Calculated properties

With DFT (PBEsol), we obtain for an open-type step running in the [11-2] direction on the (111) facet with titanium termination of TiN [Fm-3m, cubic] (unreconstructed, one layer high, from the vicinal (375) surface with terraces 7.4 Å wide, second lowest-energy edge termination in PBEsol at midway chemical potentials, whose least coordinated atom is Ti with 2 neighbours, stoichiometric) (remark: the same calculation in r2SCAN+rVV10 missed its lab check; the unreconstructed terrace may be unstable against steps) a step formation energy per period of 684 meV and a step formation energy per length of 132.6 meV/Å.

With DFT (PBEsol), we obtain for the {100}-microfaceted close-packed step (A step) on the (111) surface of Ni [Fm-3m, cubic] (unreconstructed, one layer high, from the vicinal (223) surface with terraces 9.9 Å wide) (remark: the same calculation in r2SCAN+rVV10 missed its lab check) a step formation energy per period of 444 meV and a step formation energy per length of 181.5 meV/Å.